DFT results

1. Mo2Co3NiSi6 (Pm): MACE-MPA-0 (machine-learned potential) G_VRH 67.72 GPa, Hill-averaged Young's modulus 181.1 GPa, highest Γ-point phonon frequency of the simulation cell 353.1 cm⁻¹, mixing enthalpy with respect to R3m MoNi2Si3 and R3m MoCo2Si3 -14.47 meV/atom, νH 0.337, longitudinal sound velocity vl (polycrystalline) 6.794 km s⁻¹
2. Hf3Zr4Sc5Co2Bi4 (Amm2): MACE-MPA-0 (machine-learned potential) G_VRH 44.41 GPa, Hill-averaged Young's modulus 114.6 GPa, highest Γ-point phonon frequency of the simulation cell 229.3 cm⁻¹, mixing enthalpy with respect to Amm2 Hf4Zr2CoBi2 and Amm2 Zr2Sc4CoBi2 45.56 meV/atom, νH 0.290, longitudinal sound velocity vl (polycrystalline) 4.150 km s⁻¹
3. In2CrAlO6 (R3): MACE-MPA-0 (machine-learned potential) G_VRH 84.73 GPa, Hill-averaged Young's modulus 220.0 GPa, c11 328.6 GPa, c12 155.8 GPa, c13 110.4 GPa, c33 250.9 GPa
4. Ti3ZnAl2 (P4/mmm): PET-OMat-S (machine-learned potential) G_VRH 54.83 GPa, Hill-averaged Young's modulus 140.3 GPa, c11 158.5 GPa, c12 70.10 GPa, c13 88.40 GPa, c33 142.9 GPa
5. Ba2ZnAsBi (P21/m): SevenNet-0 (machine-learned potential) G_VRH 11.15 GPa, Hill-averaged Young's modulus 29.25 GPa, highest Γ-point phonon frequency of the simulation cell 205.7 cm⁻¹, νH 0.312, longitudinal sound velocity vl (polycrystalline) 2.720 km s⁻¹, transverse acoustic velocity vT in polycrystalline form 1.422 km s⁻¹
6. SrFeO6I (P312): PET-OMat-S (machine-learned potential) (remark: not the ground state) G_VRH 42.43 GPa, Hill-averaged Young's modulus 109.6 GPa, c11 182.2 GPa, c12 81.11 GPa, c13 48.46 GPa, c33 108.4 GPa
7. Zn4Si3GeAs8 (C2): SevenNet-l3i5 (machine-learned potential) G_VRH 20.78 GPa, Hill-averaged Young's modulus 55.78 GPa, highest Γ-point phonon frequency of the simulation cell 368.7 cm⁻¹, mixing enthalpy with respect to Ama2 ZnGeAs2 and Ama2 ZnSiAs2 -7.477 meV/atom, νH 0.342, longitudinal sound velocity vl (polycrystalline) 4.324 km s⁻¹
8. Mg2PbS3 (P-3m1): PET-OMat-S (machine-learned potential) G_VRH 40.11 GPa, Hill-averaged Young's modulus 99.83 GPa, c11 111.5 GPa, c12 39.23 GPa, c13 39.44 GPa, c33 128.1 GPa
9. GdNi3PdIn (R3m): SevenNet-0 (machine-learned potential) G_VRH 32.58 GPa, Hill-averaged Young's modulus 89.56 GPa, highest Γ-point phonon frequency of the simulation cell 261.4 cm⁻¹, νH 0.374, longitudinal sound velocity vl (polycrystalline) 4.067 km s⁻¹, transverse acoustic velocity vT in polycrystalline form 1.823 km s⁻¹
10. Cs2NaMnH6 (P-3m1): MACE-MPA-0 (machine-learned potential) G_VRH 9.32 GPa, Hill-averaged Young's modulus 24.49 GPa, c11 39.57 GPa, c12 16.63 GPa, c13 6.58 GPa, c33 59.94 GPa
11. FeMn2Pd2Ni3 (P2/m): MACE-MPA-0 (machine-learned potential) (remark: not the ground state) G_VRH 69.46 GPa, Hill-averaged Young's modulus 181.2 GPa, highest Γ-point phonon frequency of the simulation cell 258.4 cm⁻¹, νH 0.304, longitudinal sound velocity vl (polycrystalline) 5.308 km s⁻¹, transverse acoustic velocity vT in polycrystalline form 2.816 km s⁻¹
12. LiAgHgBr4 (I-4): PBEsol0 G_VRH 4.82 GPa, Hill-averaged Young's modulus 12.84 GPa, c11 17.32 GPa, c12 11.89 GPa, c13 10.92 GPa, c33 14.29 GPa